DFT results

[DFT-PBEsol] beta-NaFeO2-type MgSiN2, shear strain of +1.2% between the [001] and [010] directions: electron effective mass = 0.35 m₀
[DFT-PBEsol] CdBiS2Cl in Pnma, orthorhombic, -3% equibiaxial strain in (100), other strain components zero: electron effective mass = 0.46 m₀
[DFT-PBE] CsSrBr3 in Pnma, orthorhombic, +1% (001) biaxial strain: electron effective mass = 0.36 m₀
[RPBE] Mg2SnGeO6 in R3: electron effective mass = 0.30 m₀
[DFT-PBEsol] In2Ga3P5 in R3m, rhombohedral, -2.25% equibiaxial strain in (0001), other strain components zero: electron effective mass = 0.10 m₀
[DFT-PBE] Pb2HfSnO6 in P4/mmm, tetragonal: electron effective mass = 0.31 m₀
[DFT (LDA)] ScAlO3 in Cm, monoclinic, uniaxially strained by -0.8% along [100] (remark: doubtful: the differences between the cells may be largely numerical noise or rounding): electron effective mass = 1.59 m₀
[DFT (LDA)] Ga3Al5As8 in P3m1, trigonal, +1.2% (11-20) biaxial strain: electron effective mass = 0.09 m₀
[DFT (LDA)] MgBi2SnO6 in R3: electron effective mass = 0.85 m₀
[DFT-PBEsol] YSc4In2N7 in R3m, rhombohedral, -3% (11-20) biaxial strain (remark: doubtful): electron effective mass = 0.45 m₀
[AM05] LaTeCl in P4/nmm, tetragonal: electron effective mass = 0.40 m₀
[DFT (LDA)] SnSi2C3 in P3m1: electron effective mass = 0.31 m₀
[PBE+D3(BJ)] HgMg2Te3 in P3m1: electron effective mass = 0.08 m₀
[DFT-PBE] MgZn6O7 in Imm2, orthorhombic, +3% equibiaxial strain in (001), other strain components zero: electron effective mass = 0.15 m₀
[DFT-PBEsol] 2H-SiC in P63mc, -1.2% biaxial strain in the (10-10) plane: electron effective mass = 0.35 m₀ [measured: unstrained SiC (α, P63mc): electron mass 0.6 m_e (averaged effective mass)]
[DFT-PBEsol] Y2InGaO6 in P-6m2, hexagonal: electron effective mass = 0.37 m₀
[mBJ] Ba3HfTi2O9 in P-3m1, trigonal: electron effective mass = 0.94 m₀
[mBJ] LuAl3O6 in R3, rhombohedral, +2.25% (11-20) biaxial strain: electron effective mass = 0.41 m₀
[DFT-PBE] Ge2SSe in P21/m, monoclinic, uniaxially strained by -2.4% along [100], zero transverse strain: electron effective mass = 0.23 m₀
[DFT (r2SCAN)] ZrHfO4 in P21, monoclinic: electron effective mass = 1.45 m₀
[MS2] CoAlO3 in R-3, rhombohedral, external pressure of 3 GPa: electron effective mass = 1.89 m₀
[DFT-PBE] HfZr3O8 in Amm2, orthorhombic, uniaxially strained by +1.5% along [100]: electron effective mass = 0.83 m₀
[DFT-PBE] MgCdTe2 in R3m, rhombohedral, -2% (0001) biaxial strain: electron effective mass = 0.12 m₀
[DFT (r2SCAN)] LaYScAlO6 in R3, +1.6% biaxial strain in the (10-10) plane (remark: doubtful): electron effective mass = 3.70 m₀